DFT results

* O-vacancy defect with H and F added, near the a-SiO2/a-InGaZnO4 heterointerface, 2.2 Å into the amorphous InGaZnO4 from interface 1: HISS (remark: one site in one model; a lower structure may be missing; not checked against measurements) reaction energy for passivation with H2 and F2 molecules as sources and sinks of atoms (negative if exothermic), E_F at mid-gap of amorphous InGaZnO4 -5.20 eV, passivation energy ΔE_pass with HF as reactant (negative = exothermic), E_F at midgap of amorphous InGaZnO4 -2.16 eV